## defect chalcopyrite HgIn2Te4, geometry from r2SCAN plus rVV10 nonlocal correlation
QSGW results
theoretical energy gap: 1.64 eV
experiment: band gap 0.86 eV (defect chalcopyrite, 298 K, structure assignment uncertain)